Computed values

When the reaction C7H5O2* + H* → PhCOOH at a full inhibitor layer of benzoic acid (bound by PhCOOH + OH* → C7H5O2* + H2O; 5.0 per nm²) on amorphous HfO₂ with 6.7 OH/nm² (in-plane cell area 1.19 nm²) is calculated with transition-state theory on r2SCAN+rVV10 (remark: this method missed its lab check on layers' densities and losses; one patch of a glass that a learned potential made), the log10 of the desorption rate constant of the gaseous product in s⁻¹ at 250 °C is 8.8.
We ran transition-state theory on rev-vdW-DF2//r2SCAN+rVV10 on the reaction O-H* + Ru(EtCp)2 → O-Ru(EtCp)* + EtCpH (Ru(EtCp)2 = bis(ethylcyclopentadienyl)ruthenium) at a full inhibitor layer of tris(dimethylamino)(methyl)silane (bound by SiMe(NMe2)3 + H* → SiC5H15N2* + C2H7N; 1.4 per nm²), less one molecule per cell, on amorphous SiO₂ with 4.1 OH/nm² (1.45 nm² supercell, gas pressure 10 Pa) (remark: not checked against measurements; one patch of a glass that a learned potential made; the slab has a lower form; with estimated vibrations) and found that its log10 of the desorption rate constant of the gaseous product in s⁻¹ at 250 °C is 0.4 and its decadic logarithm of the reaction probability per incident molecule at 250 °C is -16.2.
We ran transition-state theory on r2SCAN+rVV10 on the reaction [C3H5O]* + Ru(tmm)(CO)3 → [C3H5O]Ru(tmm)(CO)2* + CO (Ru(tmm)(CO)3 = tricarbonyl(trimethylenemethane)ruthenium) at a full inhibitor layer of acetone (bound by acetone → C3H5O* + ½ H2; 3.4 per nm²), less one molecule per cell, on bare TiN(100) slab (1.78 nm² supercell, gas pressure 10 Pa) (remark: not checked against measurements; with estimated vibrations) and found that its log10 of the desorption rate constant of the gaseous product in s⁻¹ at 250 °C is 12.8 and its decadic logarithm of the reaction probability per incident molecule at 250 °C is -12.4.
We ran transition-state theory on r2SCAN+rVV10 on the reaction O-H* + InCp → O-In* + CpH (InCp = (cyclopentadienyl)indium) at a full inhibitor layer of (dimethylamino)trimethylsilane (bound by SiMe3(NMe2) + H* → SiC3H9* + C2H7N; 2.7 per nm²), less one molecule per cell, on amorphous Al₂O₃ with 7.2 OH/nm² (1.11 nm² supercell, gas pressure 10 Pa) (remark: not checked against measurements; one patch of a glass that a learned potential made; the slab has a lower form; with estimated vibrations) and found that its log10 of the desorption rate constant of the gaseous product in s⁻¹ at 250 °C is 11.6 and its decadic logarithm of the reaction probability per incident molecule at 250 °C is -3.3.